Calculated properties

Compound & Symmetry & System & Method & Remark & Result \\
\hline
AlAs & F$\bar{4}$3m & zinc interstitial at the Al-core 30-degree Shockley partial, Burgers vector 1/6⟨112⟩, line along ⟨110⟩, glide plane (111), core structure: glide set, with its core atoms paired along the line, one defect per 16.1 Å of line & r²SCAN & - & d$_{NN}$(Zn) at the dislocation core, q = +2 2.65 Å; Löwdin charge on Zn at the dislocation core in charge state +2 1.21 e; distance of the lowest-energy site from the dislocation core centre, charge state +2 0.7 Å; excess Voronoi volume, in the undecorated dislocation core, of the lowest-energy site for defect charge +2 3.0 % \\
Ag & Fm-3m & Zn on Ag's site at the 1/2⟨110⟩ edge dislocation, Burgers vector 1/2⟨110⟩, line along ⟨112⟩, glide plane (111), one defect per 9.9 Å of line & GGA-PBEsol & - & d$_{NN}$(Zn) in the bulk 2.84 Å; Löwdin charge of Zn in the bulk 0.74 e \\
Zn interstitial in a-SnO$_{2}$ & - & charge +2, mean over cells' lowest sites & r²SCAN & this method missed its lab check; a learned potential made the glass & NN distance around Zn 1.90 Å \\